Formula	Symmetry	Case	Theory	Result
Y4Ag4TeSe7	P3m1, #156	-	DFT-HSE06	density 6.139 g/cm3; mean NN distance 2.869 Å; a 8.211 Å; length of lattice vector c 6.798 Å; average distance d_avg from Se to the 6 nearest atoms 2.909 Å; average distance d_avg from Te to the 6 nearest atoms 2.982 Å
RuRh7	Fm-3m	neutral O interstitial, 32-atom cell, Rh-rich	DFT-r2SCAN	formation energy E_f 0.91 eV